Computed values

crystal, symmetry, case, theory, result
AgCuAuI4, I-4, -, PBEsol, ΔHf -0.27 eV atom⁻¹
CrFeNi8, P4/n, "(2,2) superlattice", SevenNet-l3i5 (machine-learned potential), polycrystalline shear modulus in the Voigt-Reuss-Hill approximation 81.67 GPa; VRH-averaged elastic modulus E 215.7 GPa; Poisson's ratio νH in the Hill approximation 0.320; polycrystalline longitudinal elastic wave velocity vl 5.930 km/s; vt (polycrystal) 3.049 km/s; elastic Debye temperature θD 458.3 K
Sc2AuCd, P4/mmm, -, HSE06, ΔHf -0.61 eV atom⁻¹
LaRhBN, P4/nmm, -, HSE06, computed E_gap 0.00 eV
TaNbNi3, P21/m, "(2,2) superlattice", PBEsol, average volume per atom 13.3 Å^3/atom
nickel monotelluride (NiTe), -, "two-dimensional (2D) nanosheet, bilayer, one layer rotated by 180°, Te directly above Ni", HSE06+D3(BJ), electronic DOS in a window of about ±0.2 eV centered on the Fermi energy 0.570 states/eV per atom
Na2ZnFeF6, C2/m, 1 + 1 superlattice, r²SCAN-L, largest local magnetic moment (spin contribution) 3.652 Bohr magnetons
SrPb2, P-3m1, -, PBEsol, polycrystalline shear modulus in the Voigt-Reuss-Hill approximation 14.56 GPa; VRH-averaged elastic modulus E 38.18 GPa; single-crystal elastic constant C11 64.71 GPa; single-crystal elastic constant C12 25.31 GPa; single-crystal elastic constant C13 24.89 GPa; single-crystal elastic constant C33 36.72 GPa
ZrNiGe, Pnma, -, r2SCAN, computed E_gap 0.00 eV
BaSrCu2Ge4, Amm2, 1 + 1 superlattice, PBEsol, electronic DOS in a window of about ±0.4 eV centered on the Fermi energy 0.397 states/eV per atom
Rb2SrCaAsP, Pm, 2 + 2 superlattice, r2SCAN, elastic Debye temperature θD 181.7 K
Zr4Ta2BiSb, P4/mmm, "(1,1) superlattice", PBEsol, ΔHf -0.28 eV atom⁻¹